Calculated properties

| formula | case | method | remark | initial-state ΔBE(O 1s) vs. the O mean in the defect-free film [eV] | initial-state O 1s core-level shift (CLS) from the same atom's binding energy in the pristine structure [eV] |
|---|---|---|---|---|---|
| amorphous In-Ga oxide (In:Ga = 2:1) | O atom (bonded to 2 In and 1 Ga; 2.78 Å from the defect) at an O vacancy holding one H (charge -1; as H on metal; the missing O was bonded to 1 In and 2 Ga; nearest metals Ga at 1.8 Å, Ga at 2.0 Å, In at 2.4 Å, Ga at 2.8 Å and In at 3.1 Å) | DFT (r2SCAN) | not checked against measurements; a learned potential made the glass; it may ionize in a larger cell; metals trap two of the electrons, and in HSE06 such forms are almost never as stable as charge +1; without the cell's charged background, about 0.2 eV higher per unit of positive charge; with the core hole its sign may differ | -0.16 | -0.09 |
| amorphous indium-gallium oxide (1:2 In:Ga) | O atom (bonded to 1 In and 2 Ga; 2.54 Å from the defect) at an O vacancy holding one H (charge +1; as H on metal; the missing O was bonded to 1 In and 2 Ga; nearest metals Ga at 1.8 Å, Ga at 1.9 Å, In at 2.1 Å, Ga at 3.0 Å and Ga at 3.3 Å) | DFT (r2SCAN) | not checked against measurements; a learned potential made the glass; without the cell's charged background, about 0.2 eV higher per unit of positive charge; with the core hole its sign may differ | 0.02 | 0.50 |